Computed values

We ran HSE06 on Co substituting for Ni (site 2 of 2) in Ni2AgCuIn8 (space group P422) (1 in 4) (remark: doubtful: it includes the strain energy of another functional's geometry) and found that its substitution energy is 1.2 eV.
We ran PET-OMat-S (machine-learned potential) on Co substituting for Ni in CuNiP (space group F-43m) (1 in 8) and found that its substitution energy is 0.1 eV.